AgAlS2 [P3m1], Hg substituting for Al, 1 in 9; DFT-PBEsol; substitutional energy: 3.6 eV
NaSi6 [Cmcm]; DFT (r2SCAN); E_f: 0.0 eV/atom
SSe₇TaW₃ [No. 8], Te at the Se position (site 4 of 7), 14.3% Te; rMGGAC; N(E) within ~0.4 eV of EF: 0.265 states/eV per atom
IrO₄Sc [No. 14]; DFT-PBEsol; N(E) within ~0.4 eV of EF: 0.575 states/eV per atom; modulus of rigidity (Hill average): 68.93 GPa; aggregate Young's modulus Y (VRH): 184.4 GPa; Poisson's ratio from the Hill-averaged bulk and shear moduli: 0.337; longitudinal wave velocity of the polycrystalline aggregate: 6.091 km s⁻¹; transverse elastic wave velocity in the polycrystal: 3.017 km s⁻¹
A15 NiV₃; HISS; N(E) within ~0.4 eV of EF: 0.788 states/eV per atom
Cs2GeBr5I [I4mm]; DFT (LDA); me*: 0.31 m₀
antiperovskite InNSc₃, Zn at the In position, 1 in 7; hybrid DFT (HSE06) (remark: doubtful: it includes the strain energy of another functional's geometry); substitutional energy: 0.6 eV
4H-SZn, Zr at the Zn position (site 2 of 2), 1 in 16; TM (remark: doubtful: the moment doesn't fit the electron count, so bands are partly filled on this k-mesh); net μ_spin per cell: 1.889 Bohr magnetons; maximum local spin moment: 1.048 Bohr magnetons